* Ba4N4ClF in C2, monoclinic: PET-MAD-S 1.6 (machine-learned potential) shear modulus (Hill average) 21.17 GPa, Young's modulus (Hill average) 53.19 GPa, highest zone-centre vibration of the computed cell 1321 cm⁻¹, energy of mixing from Ba2N2F and Ba2N2Cl in the C2/c structure 17.99 meV/atom, Poisson's ratio (Hill average) 0.256, longitudinal speed of sound in a polycrystal 3.651 km/s
* (11-20)-oriented In2AlN3 surface in P-3m1, trigonal, 7.9 Å film: LDA work function 4.8 eV